formula, symmetry, method, remark, net magnetization [Bohr magnetons per atom]
Zn₂TiTe₄, P2, r²SCAN+rVV10, the magnetic order is undecided, 0.0
alpha-B₂O₃, -, DFT-r2SCAN, -, 0.0
Y₂IrO₅, Pnma, DFT-r2SCAN, the magnetic order is undecided, 0.0
Al₃O₅, C2/m, DFT-r2SCAN, -, 0.0
V₅Al₂C₃, R3̄m, DFT-r2SCAN, -, 0.0
HfCr₆Te, P4/mmm, r²SCAN+rVV10, -, 0.8
Fe₃AsO₆, R3̄, r²SCAN+U, -, 0.0
Mn₂VS₄, Imma, DFT-r2SCAN, the magnetic order is undecided, 0.9
MnFeSc₂O₆, Ibca, r²SCAN+U, -, 0.0
MnNi₆Ge, Fm3̄m, DFT-r2SCAN, -, 0.8
LiMnTe2, P3m1, DFT-r2SCAN, the magnetic order is undecided, 1.0
YScTe₃, Fdd2, r²SCAN+rVV10, -, 0.0
CrZn₃P₄, P1̄, r²SCAN+rVV10, -, 0.0
Mg₁₁V₅O₁₆, P4/mmm, r²SCAN+U, -, 0.0
NiFeHfO₅, Pc, r²SCAN+U, -, 0.1
Pr₂Cd₆O₈(O₂), Cmc2₁, DFT-r2SCAN, 4f moments left out, 0.0
Be2GeO4, I-42d, DFT-r2SCAN, -, 0.0
Cu5FeSc5CrO13, P3m1, r²SCAN+U, -, 0.1
PbFe₄V₂O₁₂, R3m, r²SCAN+U, -, 0.0
Mg₃SbP, R3c, DFT-r2SCAN, -, 0.0
ZnBeWMoN₄, R3m, DFT-r2SCAN, -, 0.0
Sr2TiGeO6, Fm-3m, DFT-r2SCAN, -, 0.0
KMn₄As₃, P4/mmm, r²SCAN+rVV10, -, 2.5
Lu₂Cd(NO₃)₈, I4̄, DFT-HSE06, -, 0.0